DFT results

## amorphous-phase CaMgSi₂O₆, reaction Mg-O + H2O → Mg-OH + H-O of one molecule with one Mg-O bond, on average for 3 bonds taken as representative
rev-vdW-DF2 on r²SCAN+rVV10 geometries results
remark: the same calculation in r2SCAN+rVV10 missed its lab check on reaction energies; a learned potential made the glass; the search is unsure in glasses with a metal; at some sites the attacked bond doesn't fully break
reaction energy (from the free gas and the empty glass, negative if favourable): 0.73 eV